HSE06 gives S in place of Si at the interface of CoSi2(110) on Si(110) (1.59×10¹⁴ per cm²) (remark: the contact is strongly strained; an idealized interface; the same calculation in r2SCAN failed its lab check) a relative energy when substituting for Si in the bulk-like region of Si (main interface site = 0) of 1.63 eV, an energy for Si-site substitution in the third atomic layer of Si with respect to the main interfacial site of 1.04 eV, an energy change on moving the impurity from the main interface site to a substitutional site in the first silicon atomic layer of 0.00 eV and an energy at the Si site in bulk CoSi₂ relative to the main interface site of 0.51 eV.

r2SCAN gives magnesium occupying germanium or silicon sites at the interface of silicon grown on (001)-oriented Si₀.₇₅Ge₀.₂₅ (1.66×10¹⁴ atoms/cm²) (remark: the alloy is an ordered stand-in) a total energy with the impurity replacing Si in the first atomic layer of Si₀.₇₅Ge₀.₂₅ minus that with it at the main interface site of 0.08 eV and a relative energy when substituting for Si in the bulk-like region of Si (main interface site = 0) of 0.26 eV.

r2SCAN gives F as an interstitial at the interface of NiGe(212) on Ge(001) (1.55×10¹⁴ per cm²) (remark: another sort of site lies lower; the contact is strongly strained; an idealized interface; this method failed its lab check) an interstitial site energy in the bulk-like region of Ge, referenced to the main interfacial site of 1.29 eV, an energy difference, interfacial interstitial minus principal interface site of 0.00 eV, an energy difference, bulk interstitial in NiGe minus principal interface site of 2.34 eV and an energy at the Ni site in bulk NiGe relative to the main interface site of 1.98 eV.

HSE06 gives Ti₅Si₃(0001) film on Si(111) substrate, Co on the Ti site at the interface (1.95×10¹⁴ atoms/cm²) (remark: another sort of site lies lower; a nearly equal site gives another shift; the contact is strongly strained; an idealized interface; the same calculation in r2SCAN failed its lab check) an energy difference, interfacial interstitial minus principal interface site of -0.46 eV and a total energy with the impurity replacing Ti in the first atomic layer of Ti₅Si₃ minus that with it at the main interface site of 0.00 eV.

HSE06 predicts that Pd(001) contact on GaAs(001) with Ga replaced by In at the interface (1.56×10¹⁴ atoms/cm²) (remark: an idealized interface; the same calculation in r2SCAN failed its lab check on Si and Ge) has an energy at the Ga site in bulk GaAs relative to the main interface site of 0.09 eV, a relative energy (substituting for Ga in atomic layer 3 of GaAs, vs. main interface site) of 0.00 eV and a total energy with the impurity replacing Ga in the first atomic layer of GaAs minus that with it at the main interface site of 0.19 eV.

r2SCAN gives B-doped TaSi₂(101̄0)/Si(001) interface (B on Si site) (1.12×10¹⁴ atoms/cm²) (remark: a nearly equal site gives another shift; the contact is strongly strained; an idealized interface; this method failed its lab check) a relative energy when substituting for Si in the bulk-like region of Si (main interface site = 0) of 0.66 eV, an energy for Si-site substitution in the sixth atomic plane of Si with respect to the main interfacial site of 0.49 eV, an energy for Si-site substitution in the third atomic layer of Si with respect to the main interfacial site of 0.24 eV, an energy for Si-site substitution in the second atomic layer of Si with respect to the main interfacial site of 0.00 eV, an energy change on moving the impurity from the main interface site to a substitutional site in the first silicon atomic layer of 0.10 eV and a total energy with the impurity replacing Si in the first atomic layer of TaSi₂ minus that with it at the main interface site of 0.00 eV.

HSE06 gives As-doped Y₃Si₅(0001)/Si(111) interface (As on Si site) (1.3×10¹⁴ atoms/cm²) (remark: a lone dopant may differ; an idealized interface; the same calculation in r2SCAN failed its lab check) a relative energy when substituting for Si in the bulk-like region of Si (main interface site = 0) of 0.87 eV, an energy for Si-site substitution in the third atomic layer of Si with respect to the main interfacial site of 0.78 eV, an energy at the Si site in the second atomic layer of Y₃Si₅ relative to the main interface site of 0.00 eV and an energy at the Si site in bulk Y₃Si₅ relative to the main interface site of -0.56 eV.

HSE06 predicts that an interfacial Sb_Ge or Sb_Si defect in the Si₀.₅Ge₀.₅/Si(110) heterostructure (1.19×10¹⁴ atoms/cm²) (remark: the alloy is an ordered stand-in) has a relative energy when substituting for Si in the bulk-like region of Si (main interface site = 0) of -0.02 eV, an energy for Si-site substitution in the third atomic layer of Si with respect to the main interfacial site of 0.00 eV, a total energy with the impurity replacing Ge in the first atomic layer of Si₀.₅Ge₀.₅ minus that with it at the main interface site of 0.00 eV and an energy at the Ge site in bulk Si₀.₅Ge₀.₅ relative to the main interface site of 0.01 eV.

r2SCAN predicts that Tl in place of Ge or Si at the interface of Ge on Si0.25Ge0.75(001) (1.59×10¹⁴ per cm²) (remark: the alloy is an ordered stand-in) has an energy at the Ge site in bulk Si₀.₂₅Ge₀.₇₅ relative to the main interface site of 0.12 eV, an energy at the Si site in bulk Si₀.₂₅Ge₀.₇₅ relative to the main interface site of 0.10 eV, an energy change on moving the dopant from the main interface site to the Si site in the sixth atomic layer on the Si₀.₂₅Ge₀.₇₅ side of 0.10 eV, a relative energy (substituting for Ge in atomic layer 3 of Si₀.₂₅Ge₀.₇₅, vs. main interface site) of 0.14 eV, an energy at the Si site in the second atomic layer of Si₀.₂₅Ge₀.₇₅ relative to the main interface site of 0.08 eV and a total energy with the impurity replacing Ge in the first atomic layer of Si₀.₂₅Ge₀.₇₅ minus that with it at the main interface site of 0.08 eV.

HSE06 gives H in an interfacial interstitial site of the Si₀.₅Ge₀.₅/Si(001) heterostructure (1.69×10¹⁴ atoms/cm²) (remark: the alloy is an ordered stand-in) an interstitial site energy in the bulk-like region of Si, referenced to the main interfacial site of 0.00 eV, an energy difference, interfacial interstitial minus principal interface site of 0.00 eV and an energy difference, bulk interstitial in Si₀.₅Ge₀.₅ minus principal interface site of 0.10 eV.

HSE06 gives C54-TiSi₂(111) contact on Si(001) with Al_Si at the interface (1.12×10¹⁴ atoms/cm²) (remark: an idealized interface; the same calculation in r2SCAN failed its lab check) a relative energy when substituting for Si in the bulk-like region of Si (main interface site = 0) of 1.50 eV, an energy for Si-site substitution in the third atomic layer of Si with respect to the main interfacial site of 0.62 eV, an energy change on moving the impurity from the main interface site to a substitutional site in the first silicon atomic layer of 0.00 eV, a ΔE(X_Ti, layer 2 of C54-TiSi₂), referenced to the main interface site of -0.22 eV and a substitutional impurity energy on the Si site in bulk C54-TiSi₂, relative to the main interface site of 0.77 eV.

HSE06 gives Al substituting for Ge or Si at the Ge/Si(111) heterointerface (1.95×10¹⁴ atoms/cm²) a relative energy when substituting for Si in the bulk-like region of Si (main interface site = 0) of 0.60 eV, an energy change on moving the impurity from the main interface site to a substitutional site in the first germanium atomic layer of 0.09 eV, an energy for Ge-site substitution in the second atomic layer of Ge with respect to the main interfacial site of 0.00 eV and a relative energy when substituting for Ge in the bulk-like region of Ge (main interface site = 0) of -0.08 eV.

r2SCAN predicts that Si-doped NiGe(212)/Ge(001) interface (Si on Ge site) (1.55×10¹⁴ atoms/cm²) (remark: the contact is strongly strained; an idealized interface; this method failed its lab check) has a relative energy when substituting for Ge in the bulk-like region of Ge (main interface site = 0) of 0.41 eV, an energy at the substitutional site in the seventh Ge atomic layer relative to the main interface site of 0.40 eV, an energy for Ge-site substitution in the third atomic layer of Ge with respect to the main interfacial site of 0.40 eV, an energy change on moving the impurity from the main interface site to a substitutional site in the first germanium atomic layer of 0.27 eV, an energy at the Ge site in the second atomic layer of NiGe relative to the main interface site of 0.00 eV and a relative energy (substituting for Ge in atomic layer 3 of NiGe, vs. main interface site) of 0.05 eV.

r2SCAN predicts that Ge-doped ZrSi₂(010)/Si(001) interface (Ge on Si site) (1.69×10¹⁴ atoms/cm²) (remark: the contact is strongly strained; an idealized interface; this method failed its lab check) has a relative energy (substituting for Si in atomic layer 3 of ZrSi₂, vs. main interface site) of 0.06 eV and an energy at the Si site in bulk ZrSi₂ relative to the main interface site of -0.05 eV.

r2SCAN gives Se in place of N at the interface of Pt(311) on GaN(10-10) (2.02×10¹⁴ per cm²) (remark: a lone dopant may differ; an idealized interface; this method failed its lab check on Si and Ge) an energy at the N site in bulk GaN relative to the main interface site of 3.10 eV, an energy change on moving the dopant from the main interface site to the N site in the sixth atomic layer on the GaN side of 2.62 eV, a relative energy (substituting for N in atomic layer 3 of GaN, vs. main interface site) of 1.19 eV and a total energy with the impurity replacing N in the first atomic layer of GaN minus that with it at the main interface site of 0.00 eV.

HSE06 predicts that C49-TiSi₂(131)/Si(111) interface with Sb substituted for Si (1.3×10¹⁴ atoms/cm²) (remark: an idealized interface; the same calculation in r2SCAN failed its lab check) has a relative energy when substituting for Si in the bulk-like region of Si (main interface site = 0) of 1.25 eV, an energy for Si-site substitution in the third atomic layer of Si with respect to the main interfacial site of 0.34 eV, an energy change on moving the impurity from the main interface site to a substitutional site in the first silicon atomic layer of 0.00 eV and a substitutional impurity energy on the Si site in bulk C49-TiSi₂, relative to the main interface site of 1.76 eV.

r2SCAN gives substitutional Al on Ge or Si sites at the Ge/Si₀.₂₅Ge₀.₇₅(001) interface (1.59×10¹⁴ atoms/cm²) (remark: the alloy is an ordered stand-in) an energy change on moving the impurity from the main interface site to a substitutional site in the first germanium atomic layer of 0.01 eV, an energy for Ge-site substitution in the second atomic layer of Ge with respect to the main interfacial site of 0.00 eV and a relative energy when substituting for Ge in the bulk-like region of Ge (main interface site = 0) of -0.03 eV.

HSE06 gives Se in place of Si at the interface of C49-TiSi2(010) on Si(001) (1.69×10¹⁴ per cm²) (remark: the contact is strongly strained; a lone dopant may differ; an idealized interface; the same calculation in r2SCAN failed its lab check) a relative energy when substituting for Si in the bulk-like region of Si (main interface site = 0) of 2.99 eV, an energy for Si-site substitution in the third atomic layer of Si with respect to the main interfacial site of 1.83 eV, a dopant energy at an Si lattice site in layer 1 of C49-TiSi₂, with the main interface site as zero of 0.00 eV and a substitutional impurity energy on the Si site in bulk C49-TiSi₂, relative to the main interface site of 2.77 eV.

r2SCAN predicts that Fe in place of Ga or In at the interface of In0.25Ga0.75As on GaAs(001) (1.56×10¹⁴ per cm²) has an energy at the Ga site in bulk In₀.₂₅Ga₀.₇₅As relative to the main interface site of -0.01 eV.

r2SCAN predicts that S in place of N at the interface of Pt(001) on GaN(0001) (1.42×10¹⁴ per cm²) (remark: a lone dopant may differ; an idealized interface; this method failed its lab check on Si and Ge) has an energy at the N site in bulk GaN relative to the main interface site of 1.94 eV, an energy change on moving the dopant from the main interface site to the N site in the sixth atomic layer on the GaN side of 1.33 eV, a relative energy E_rel at the nitrogen site in the 4th atomic plane of GaN (main interface site as reference) of 0.89 eV and an energy at the N site in the second atomic layer of GaN relative to the main interface site of 0.00 eV.

r2SCAN predicts that B-doped NiSi(101)/Si(111) interface (B on Si site) (1.95×10¹⁴ atoms/cm²) (remark: an idealized interface; this method failed its lab check) has an energy difference, interfacial interstitial minus principal interface site of 0.09 eV and an energy at the Si site in bulk NiSi relative to the main interface site of 1.05 eV.

r2SCAN gives Al-doped PtSi(110)/Si(111) interface (Al on Si site) (1.3×10¹⁴ atoms/cm²) (remark: an idealized interface; this method failed its lab check) an energy at the Si site in bulk PtSi relative to the main interface site of -0.07 eV.

r2SCAN predicts that antimony substituted for arsenic at the interface of In₀.₅Al₀.₅As grown on In₀.₅Ga₀.₅As(001) (1.44×10¹⁴ atoms/cm²) has an energy at the As site in bulk In₀.₅Ga₀.₅As relative to the main interface site of 0.00 eV, an energy at the As site in the seventh atomic layer of In₀.₅Ga₀.₅As relative to the main interface site of 0.00 eV, a relative energy (substituting for As in atomic layer 3 of In₀.₅Ga₀.₅As, vs. main interface site) of 0.00 eV, a total energy with the impurity replacing As in the first atomic layer of In₀.₅Ga₀.₅As minus that with it at the main interface site of 0.07 eV, an energy at the As site in the second atomic layer of In₀.₅Al₀.₅As relative to the main interface site of 0.14 eV and an energy at the As site in bulk In₀.₅Al₀.₅As relative to the main interface site of 0.14 eV.

HSE06 gives N substituting for Ge or Si at the PtSi(110)/Si₀.₅Ge₀.₅(111) interface (1.25×10¹⁴ atoms/cm²) (remark: another sort of site lies lower; an idealized interface; the same calculation in r2SCAN failed its lab check) an energy at the Ge site in bulk Si₀.₅Ge₀.₅ relative to the main interface site of 2.49 eV, a relative energy (substituting for Ge in atomic layer 3 of Si₀.₅Ge₀.₅, vs. main interface site) of 1.77 eV, a total energy with the impurity replacing Si in the first atomic layer of PtSi minus that with it at the main interface site of 0.00 eV, an energy difference, interfacial interstitial minus principal interface site of -1.03 eV and an energy at the Si site in bulk PtSi relative to the main interface site of 3.88 eV.

HSE06 predicts that B in place of Si at the interface of SiO2 on Si(001), rough model (1.69×10¹⁴ per cm²) (remark: a nearly equal site gives another shift; energies inside the insulator are largely the cost of charging the slab; an idealized interface; this method failed its lab check) has a relative energy when substituting for Si in the bulk-like region of Si (main interface site = 0) of -0.02 eV and an energy for Si-site substitution in the second atomic layer of Si with respect to the main interfacial site of 0.00 eV.

r2SCAN gives Au(001) contact on InP(001) with P replaced by O at the interface (1.43×10¹⁴ atoms/cm²) (remark: an idealized interface; this method failed its lab check on Si and Ge) an energy at the P site in bulk InP relative to the main interface site of 0.61 eV, an energy change on moving the dopant from the main interface site to the P site in the sixth atomic layer on the InP side of 0.57 eV, a relative energy E_rel at the phosphorus site in the 4th atomic plane of InP (main interface site as reference) of 0.39 eV and an energy at the P site in the second atomic layer of InP relative to the main interface site of 0.00 eV.

HSE06 gives interfacial F occupying the O site at the Au(001)/β-Ga₂O₃(100) contact (2.83×10¹⁴ atoms/cm²) (remark: a lone dopant may differ; an idealized interface; the same calculation in r2SCAN failed its lab check on Si and Ge) a substitutional impurity energy on the O site in bulk β-Ga₂O₃, relative to the main interface site of 0.86 eV, a substitutional site energy on the O sublattice in the fifth atomic layer of β-Ga₂O₃, with the main interface site as zero of 0.71 eV and an energy of the dopant on an O site in the first atomic layer of beta-Ga₂O₃, measured from the main interface site of 0.00 eV.

HSE06 gives Ga-doped PtSi(110)/Si(111) interface (Ga on Si site) (1.3×10¹⁴ atoms/cm²) (remark: an idealized interface; the same calculation in r2SCAN failed its lab check) a relative energy when substituting for Si in the bulk-like region of Si (main interface site = 0) of 1.48 eV, an energy for Si-site substitution in the third atomic layer of Si with respect to the main interfacial site of 1.14 eV, a total energy with the impurity replacing Si in the first atomic layer of PtSi minus that with it at the main interface site of 0.00 eV and an energy at the Si site in bulk PtSi relative to the main interface site of 0.12 eV.

r2SCAN gives Bi-doped MoSi₂(001)/Si(110) interface (Bi on Si site) (1.59×10¹⁴ atoms/cm²) (remark: the contact is strongly strained; an idealized interface; this method failed its lab check) a relative energy when substituting for Si in the bulk-like region of Si (main interface site = 0) of 1.05 eV, a substitutional impurity energy in the fifth atomic plane of silicon, referenced to the principal interfacial site of 0.85 eV, an energy for Si-site substitution in the second atomic layer of Si with respect to the main interfacial site of 0.16 eV, an energy change on moving the impurity from the main interface site to a substitutional site in the first silicon atomic layer of 0.00 eV, a total energy with the impurity replacing Si in the first atomic layer of MoSi₂ minus that with it at the main interface site of 0.53 eV and an energy at the Si site in bulk MoSi₂ relative to the main interface site of 2.86 eV.

HSE06 predicts that N in place of Si at the interface of MoSi2(110) on Si(001) (1.12×10¹⁴ per cm²) (remark: another sort of site lies lower; an idealized interface; the same calculation in r2SCAN failed its lab check) has an energy for Si-site substitution in the third atomic layer of Si with respect to the main interfacial site of 0.34 eV, an energy difference, interfacial interstitial minus principal interface site of -0.51 eV, a total energy with the impurity replacing Si in the first atomic layer of MoSi₂ minus that with it at the main interface site of 0.00 eV and an energy at the Si site in bulk MoSi₂ relative to the main interface site of 3.85 eV.

r2SCAN gives Te-doped NiGe(010)/Ge(001) interface (Te on Ge site) (1.55×10¹⁴ atoms/cm²) (remark: a lone dopant may differ; an idealized interface; this method failed its lab check) an energy at the Ge site in bulk NiGe relative to the main interface site of 0.53 eV.

HSE06 gives oxygen substituted for arsenic at the interface of In₀.₂₅Ga₀.₇₅As grown on GaAs(001) (1.56×10¹⁴ atoms/cm²) an energy at the As site in bulk GaAs relative to the main interface site of 0.28 eV, a total energy with the impurity replacing As in the first atomic layer of In₀.₂₅Ga₀.₇₅As minus that with it at the main interface site of 0.00 eV and an energy at the As site in bulk In₀.₂₅Ga₀.₇₅As relative to the main interface site of -0.04 eV.